First-principles data

According to PET-MAD-S 1.6+D3(BJ) (machine-learned potential), Sn3TiS4Se4 (P3m1) has a formation energy of -0.72 eV per atom. At the PBE level, Cr3ZrB2 (P6/mmm) shows a formation energy of -0.26 eV per atom. At the PET-OMat-S (machine-learned potential) level, MnCdS2 (Cm) shows a formation energy of -0.60 eV per atom. At the PBE level, CrSeO6 (Pmma) shows a formation energy of -0.73 eV per atom. At the SevenNet-l3i5 (machine-learned potential) level, CoRu (Pm) shows a formation energy of 0.19 eV per atom. According to PBEsol, InBSF4 (F-43m) has a formation energy of -1.86 eV per atom. At the LDA level, Co2Te3 (R-3) (remark: doubtful) shows a formation energy of -0.07 eV per atom. According to r2SCAN, ordered InTe0.5Se0.5 (Cm) (Cm order with 48% unlike pairs) (remark: doubtful: it includes the strain energy of another functional's geometry) has a formation energy of -0.56 eV per atom. According to PBE+U, Mn3Fe2Ba3O12 (P-62m) has a formation energy of -1.99 eV per atom. At the MACE-MPA-0 (machine-learned potential) level, AlWN2 (P3m1) shows a formation energy of -0.69 eV per atom. At the LDA level, ordered Ga0.5Sc0.5N (P4/mmm) (remark: doubtful: it includes the strain energy of another functional's geometry) shows a formation energy of -1.27 eV per atom. According to PBE, Al2PdCd (Fm-3m) has a formation energy of -0.15 eV per atom. At the PBE+D3(BJ) level, ordered Sn0.5Si0.5S0.5Se1.5 (P3m1) shows a formation energy of -0.37 eV per atom. At the PBE level, HfSi3C2Ge2 (P3m1) shows a formation energy of 0.14 eV per atom. According to PET-OMat-S (machine-learned potential), Ni2Pt3MnCr2 (Cmmm) (remark: not the ground state) has a formation energy of -0.19 eV per atom. According to LDA, Ge3SO6 (Cmcm) has a formation energy of -1.35 eV per atom. According to PET-MAD-S 1.6 (machine-learned potential), YNbSe2Te2 (P-6m2) (remark: doubtful: it includes the strain energy of another functional's geometry) has a formation energy of -0.96 eV per atom. According to r2SCAN, ZnCd2S3 (Imm2) has a formation energy of -0.87 eV per atom. According to PBE+U, CrAg2MgF7 (Imma) has a formation energy of -2.63 eV per atom. At the rVV10 level, Ca3Ag3AsP2 (P-62m) (P-62m order with 44% unlike pairs) (remark: doubtful: it includes the strain energy of another functional's geometry) shows a formation energy of -0.77 eV per atom. According to PBEsol, Zr2N2O (Pnma) has a formation energy of -2.23 eV per atom. At the PBE level, Co6MgGe2Si4 (P6/mmm) shows a formation energy of -0.37 eV per atom. At the LDA level, Al5GaPAs5 (Cm) (remark: doubtful: it includes the strain energy of another functional's geometry) shows a formation energy of -0.46 eV per atom. At the PBE level, Hg2STe (P4/mmm) (remark: doubtful) shows a formation energy of 0.02 eV per atom. According to PBE, CdMg4Se5 (I-4m2) has a formation energy of -1.12 eV per atom. According to PBE+D3(BJ), Ta3Bi3Te4Se2 (P3m1) has a formation energy of -0.06 eV per atom. According to PBE, WTiGe (P-62m) (remark: doubtful: it includes the strain energy of another functional's geometry) has a formation energy of -0.21 eV per atom. At the r2SCAN+D3(BJ) level, a 2D form of InBi2SbS6 (remark: doubtful: it includes the strain energy of another functional's geometry) shows a formation energy of -0.46 eV per atom. At the r2SCAN level, NbHf2 (P-3m1) (remark: doubtful: it includes the strain energy of another functional's geometry) shows a formation energy of 0.16 eV per atom. At the r2SCAN level, ordered PbZr0.5Ti0.5O3 (P4/mmm) (remark: doubtful: it includes the strain energy of another functional's geometry) shows a formation energy of -2.64 eV per atom. At the PBEsol level, Hf2Ba2P3I3 (P-6m2) shows a formation energy of -1.00 eV per atom. According to MACE-MPA-0 (machine-learned potential), Mg3Si2GeP6 (P31m) has a formation energy of -0.26 eV per atom.